1. lithium- and titanium-codoped wurtzite GaN, with 12.5% and 25% of cation sites occupied, respectively, stress-free, single Ga$_{30}$Ti$_{12}$Li$_6$N$_{48}$ special quasirandom structure, lowest-barrier path found without constraints for polarization reversal in 48 formula units: r²SCAN+rVV10 volume per cation site (at the transition state) 23.51 Å³, c/a ratio (at the transition state) 1.593, computed band gap (at the transition state) 1.7 eV
2. a shorted capacitor of polar (Pca21) Hf0.5Zr0.5O2 (001) between W(110) electrodes, 8 cation planes thick, ordered alloy, bcc W strained to fit the film, abrupt single-domain model, polarization counted from cubic fluorite, with Nb in place of the metal of the electrode's first plane at its top interface, polarized toward the top interface, at the interface that the polarization points toward: r²SCAN+rVV10 (remark: not checked against measurements; the film reconstructed here) distance from the film's outermost cations to the electrode's first plane 2.67 Å, buckling of the electrode's first plane 0.45 Å, Bader charge of the nearer half of the electrode 2.09 e/nm², mean Bader charge of the film's outermost O -1.35 e, greatest height of the film's O beyond its outermost cations 1.28 Å
3. Os (P6$_3$/mmc), isolated 1.08 nm thick (0001) slab, 5 layers of atoms, upper face decorated with ordered oxygen adatoms at an areal density of 7.7 nm⁻²: RPBE on rescaled r²SCAN geometries (remark: not checked against measurements) adsorption energy per O atom (against ½ O2, negative if bound, without zero-point energy) -2.28 eV
4. cubic InAs (F$\bar{4}$3m), P$_{\mathrm{In}}$ defect, net charge +2 e: r²SCAN + T-matrix (remark: not checked against measurements; the defect's scattering is probably a little low; a charged defect's resonance can depend on the cell's size; the host's gap nearly or wholly closes in this functional) lowest resonant phonon-scattering frequency (sharp or broad, from the scattering phase shifts) 2.5 THz
5. TS of the Ga(C$_2$H$_4$)(C$_2$H$_5$)$_2$ + OH abstraction channel in the gas-phase reaction of O atoms with Ga(C$_2$H$_5$)$_3$, triplet pathway: ωB97X-D3(BJ) magnitude of the imaginary frequency 1614 cm-1, Ga-O distance (additional bond between the two reactants) 1.84 Å, Ga-O Mayer bond order (additional bond between the two reactants) 1.03, total Hirshfeld charge on the first reactant's atoms 0.37 e, net spin population on the first reactant's atoms 1.39
6. bare β-Ga2O3(010), surface O atom (bonded to 2 Ga, and to Hf of the adsorbate; 0.1 Å below the adsorbate-free surface's top heavy atom) beside intact adsorbed HfCl4, coverage 0.73 per nm²: r²SCAN on r²SCAN+rVV10 geometries (remark: the surface is metastable, as it has a lower form; at best metastable, as a reacted form is lower; a bond of the surface opens) Bader charge of O (ground state) -1.29 e, Bader charge of O (with the core hole, counting its charge) -0.79 e
7. T-phase (P42/nmc) HfO$_2$ (101) film with 6 layers of metal ions and vacuum on both sides, indexed on a 3.6 × 3.6 × 5.2 Å cell, clean surfaces, 1 Al substituting for Hf and 1 interstitial H per 45 Å² cell, dopants in the subsurface cation layer: r²SCAN+rVV10 (remark: not checked against measurements; the doped film is only metastable) mean change on doping in the bond vectors of cation layer 1 (counted from the face near the dopants) 0.50 Å, mean change on doping in the bond vectors of cation layer 2 (counted from the face near the dopants) 0.32 Å, mean change on doping in the bond vectors of cation layer 3 (counted from the face near the dopants) 0.11 Å, mean change on doping in the bond vectors of cation layer 4 (counted from the face near the dopants) 0.04 Å, mean change on doping in the bond vectors of cation layer 5 (counted from the face near the dopants) 0.02 Å, mean change on doping in the bond vectors of cation layer 6 (counted from the face near the dopants) 0.02 Å
8. AlN (P6$_3$mc), substitutional Sn on the Al site at a pure-screw threading dislocation (b = c), Burgers vector b = [0001], ξ ∥ [0001], most stable core structure found, defect spacing of 10.0 Å along the dislocation line: DFT (r2SCAN) (remark: not checked against measurements) transition level above the bulk valence band (+1/0, at the core) 2.33 eV, transition level above the bulk valence band (0/-1, at the core) 2.40 eV, transition level above the bulk valence band (+1/-1, in the bulk) 3.92 eV
9. TiO$_2$ with an amorphous structure, reaction Ti-O + CH3OH → Ti-OCH3 + H-O of one molecule with one Ti-O bond, transition-state structure, one representative bond of initial length 1.97 Å between the attacked Ti (bound to 6 O) and the departing O (bound to 3 Ti, at 102° and 145° to the bond): r²SCAN+rVV10 (remark: a learned potential made the glass; other bonds change too; the attacked bond doesn't fully break) imaginary wavenumber with the rest of the glass held still 889 cm-1, distance from the attacked Ti to the leaving O 2.05 Å, distance from the attacked Ti to the molecule's O 2.13 Å, distance from the molecule's O to the transferred H 1.14 Å, distance from the leaving O to the transferred H 1.30 Å
10. HfF* → Hf* + F* step on HfSi(210) terminated by Si (axes b < c < a): r²SCAN+rVV10//rev-vdW-DF2 (remark: the same calculation in rev-vdW-DF2 missed its lab check) activation barrier from the adsorbed reactant 1.58 eV
11. monoclinic HfO2 (P21/c), interstitial As, charge +3: DFT (PBEsol) on-site force constant of As (softest direction) 23.6 eV/Å², on-site force constant of As (intermediate direction) 29.9 eV/Å², on-site force constant of As (stiffest direction) 42.2 eV/Å²
12. NH$_3$(ads) → NH$_2$(ads) + H(ads) on Me-amd-precovered (1.9 nm⁻²) Ru(0001), 1.59 nm² cell, Me-amd: N,N'-dimethylacetamidinate: rev-vdW-DF2 (remark: this method missed its lab check on clean surfaces' barriers; any barrier to entering the layer is left out) energy of the transition state relative to the gas-phase reactant 0.29 eV
13. InGaZnO$_4$ (amorphous, quench rate = 270 K/ps), metal atom (of those within 4 Å) whose 1s level changes most at an O vacancy (charge +2): LAK ΔSCF on r²SCAN geometries (remark: not checked against measurements; a learned potential made the glass; without the cell's charged background, about 0.2 eV higher per unit of positive charge; some sites include a lasting rearrangement of the glass) core-level Zn 2p binding-energy shift (relative to its element's mean in the defect-free film, mean over 12 sites where that is Zn) 0.53 eV, core-level Zn 2p binding-energy shift (relative to its element's mean in the defect-free film, lowest of 12 sites where that is Zn) -0.37 eV, core-level Zn 2p binding-energy shift (relative to its element's mean in the defect-free film, highest of 12 sites where that is Zn) 1.01 eV, core-level Zn 2p binding-energy shift (relative to its element's mean in the defect-free film, mean over the 7 sites where it's bonded to 4 O) 0.51 eV
14. 4H-SiC (P6$_3$mc), (Al$_{\mathrm{Si}}$ + Al$_{\mathrm{Si}}$) complex, 4H polytype, charge -1, spin 1/2, on the hexagonal site of Si and the hexagonal site of Si, about Cs symmetry, nucleus: C with 3 Si at 1.85 to 1.87 Å and 1 Al at 2.01 Å, 3.14 Å from the atom with the most spin, mean of 2 alike: r²SCAN on HSE06 geometries (remark: in a test radical the isotropic part was over 25% off the all-electron value) isotropic ¹³C hyperfine coupling a 25.0 MHz, axial ¹³C hyperfine coupling b (A∥ = a + 2b) 15.4 MHz
15. amorphous oxide of Ga and Zn in the atomic ratio 1:2, O atom (bonded to 1 Ga and 2 Zn; 3.08 Å from the defect) at interstitial H (charge -1; as H on metal; nearest metals Zn at 1.6 Å, Zn at 1.6 Å, Ga at 3.0 Å, Zn at 3.5 Å and Zn at 3.6 Å): HSE06 on r²SCAN geometries (remark: such values missed their lab check; a learned potential made the glass; usually not the lowest form at this charge; includes a lasting rearrangement of the glass) quadrupole coupling C_Q of ¹⁷O 4.83 MHz
16. amorphous oxide of In and Zn in the atomic ratio 2:1, O atom (bonded to 3 In and 1 Zn at 1.97 to 2.37 Å), defect-free quenched configuration #7: LAK on r²SCAN geometries (remark: such values missed their lab check; a learned potential made the glass) quadrupole coupling C_Q of ¹⁷O -3.45 MHz